crystal & space group & case & functional & result \\
\hline
Li2TaNbO6 & R-3 & +2.4% biaxial strain in the (0001) plane & DFT-PBEsol & total energy per atom referenced to zero strain 8.419 meV atom⁻¹; mean biaxial stress (tension positive) 5.503 GPa \\
TiMoN2 & Pmm2, no. 25 & under biaxial strain of -1% in the (100) plane & DFT-PBEsol & total energy per atom referenced to zero strain 4.829 meV atom⁻¹; mean biaxial stress (tension positive) -7.916 GPa \\
Pt2AgCu5 & Cmmm, no. 65 & under biaxial strain of -0.75% in the (010) plane & DFT-PBEsol & total energy per atom referenced to zero strain 0.899 meV atom⁻¹; mean biaxial stress (tension positive) -1.160 GPa \\
α-Zn3P2 & P42/nmc & -3% biaxial strain in the (100) plane & DFT-PBEsol & total energy per atom referenced to zero strain 16.16 meV atom⁻¹; mean biaxial stress (tension positive) -4.785 GPa \\
Cd4ZnHgTe6 & Pm & +2.25% uniaxial strain along [010], other dimensions held & DFT-PBEsol & total energy per atom referenced to zero strain 3.271 meV atom⁻¹; uniaxial stress σ (positive in tension) 1.423 GPa \\
CuVOTe & P4/nmm, no. 129 & under biaxial strain of +0.5% in the (001) plane & MACE-MPA-0 (machine-learned potential) & total energy per atom referenced to zero strain 0.301 meV atom⁻¹; mean biaxial stress (tension positive) 0.569 GPa \\
Ba3Ti2SnO9 & Cmmm, no. 65 & +1.2% [100] uniaxial strain & SevenNet-0 (machine-learned potential) & total energy per atom referenced to zero strain 1.461 meV atom⁻¹; uniaxial stress σ (positive in tension) 2.842 GPa \\
Ge2SSe & Pmc21 & -1.5% biaxial strain in the (001) plane & DFT (LDA) & total energy per atom referenced to zero strain 3.732 meV atom⁻¹; mean biaxial stress (tension positive) -1.994 GPa \\
Mg2Cd3Zn3O8 & P3m1, no. 156 & [0001] axis strained by +2.4%, remaining dimensions unchanged & MACE-MPA-0 (machine-learned potential) & total energy per atom referenced to zero strain 4.281 meV atom⁻¹; uniaxial stress σ (positive in tension) 4.069 GPa \\
monoclinic titanium monoxide & - & under biaxial strain of -2% in the (001) plane & DFT-PBE & total energy per atom referenced to zero strain 11.63 meV atom⁻¹; mean biaxial stress (tension positive) -8.861 GPa \\
Fe2CoNi2 & I4mm & -3.6% uniaxial strain along [001] & MEAM (force field) & total energy per atom referenced to zero strain 5.969 meV atom⁻¹; uniaxial stress σ (positive in tension) -4.425 GPa \\
V3O4 & Fd-3m, no. 227 & under biaxial strain of -1.2% in the (001) plane & MACE-MPA-0 (machine-learned potential) & total energy per atom referenced to zero strain 1.646 meV atom⁻¹; mean biaxial stress (tension positive) -1.907 GPa \\
Mo2S3Te & P-6m2, no. 187 & under biaxial strain of +2% in the (0001) plane & PBE+D3(BJ) & total energy per atom referenced to zero strain 10.55 meV atom⁻¹; mean biaxial stress (tension positive) 4.602 GPa \\
Fe2NiB & I-4, no. 82 & under biaxial strain of +0.5% in the (001) plane & SevenNet-l3i5 (machine-learned potential) & total energy per atom referenced to zero strain 0.408 meV atom⁻¹; mean biaxial stress (tension positive) 1.369 GPa \\
GeSiCSn & Pmn21, no. 31 & [001] axis strained by +2%, remaining dimensions unchanged & DFT-PBEsol & total energy per atom referenced to zero strain 3.383 meV atom⁻¹; uniaxial stress σ (positive in tension) 3.112 GPa \\
CrTi2HfN4 & Pmmm, no. 47 & +2% (001) biaxial strain, out-of-plane dimension fixed & MACE-MPA-0 (machine-learned potential) & total energy per atom referenced to zero strain 10.99 meV atom⁻¹; mean biaxial stress (tension positive) 8.471 GPa \\
In3GaP2As2 & Cm, no. 8 & -0.5% [010] uniaxial strain & DFT-PBEsol & total energy per atom referenced to zero strain 0.185 meV atom⁻¹; uniaxial stress σ (positive in tension) -0.441 GPa \\
ZrSSe & - & two-dimensional structure, isotropic in-plane strain of +1% & DFT-PBEsol & total energy per atom referenced to zero strain 1.734 meV atom⁻¹; mean normal membrane stress (tension positive) 0.847 N/m \\
Al3GaAs4 & P-43m & -0.75% biaxial strain in the (111) plane & GFN1-xTB (tight binding) & total energy per atom referenced to zero strain 1.015 meV atom⁻¹; mean biaxial stress (tension positive) -0.987 GPa \\
Cs2RbTaO8 & I-42m & +1% biaxial strain in the (001) plane & SevenNet-0 (machine-learned potential) & total energy per atom referenced to zero strain 0.582 meV atom⁻¹; mean biaxial stress (tension positive) 0.491 GPa \\
La2Mn3Ir3Ge4 & P2/m, no. 10 & +1.5% (001) biaxial strain, out-of-plane dimension fixed & MACE-MPA-0 (machine-learned potential) & total energy per atom referenced to zero strain 5.634 meV atom⁻¹; mean biaxial stress (tension positive) 3.249 GPa \\
Sc4N3F3 & C2, no. 5 & -2% [100] uniaxial strain & PET-MAD-S 1.6 (machine-learned potential) & total energy per atom referenced to zero strain 1.805 meV atom⁻¹; uniaxial stress σ (positive in tension) -2.155 GPa \\
InNbO2S2 & P21, no. 4 & under biaxial strain of -0.8% in the (001) plane & DFT-PBEsol & total energy per atom referenced to zero strain 1.209 meV atom⁻¹; mean biaxial stress (tension positive) -1.321 GPa \\
CuAu-ordered GaAlN2 & - & -2% [001] uniaxial strain & DFT-PBEsol & total energy per atom referenced to zero strain 2.234 meV atom⁻¹; uniaxial stress σ (positive in tension) -3.134 GPa \\